First-principles data

Compound & Case & Theory & Remark & Energy relative to AcB CaB stacking [meV per unit cell] & Distance from the top atomic plane of the lower layer to the bottom atomic plane of the upper layer [angstrom] \\
\hline
bilayer of BiTeBr (Te-Bi-Br from the bottom) on BiTeBr (Br-Bi-Te from the bottom) midway between AcB CaB and AcB AbC stacking & sites lettered from the bottom, anions in capitals & r2SCAN+rVV10 & not checked against measurements & 22.35 & 3.439 \\